Q: What does one-shot HSE06 on r2SCAN+rVV10 orbitals and geometries give for a free-standing (111) film of 6 cation layers cut from monoclinic (P21/c) HfO2 (bare, doped with 2 Gd for Hf and 1 O vacancy per 49 Å² cell, dopants in the outermost cation layer) (remark: not checked against measurements)?
A: The dopant formation energy with bixbyite Gd2O3 as source and monoclinic HfO2 as sink is -0.378 eV per Gd.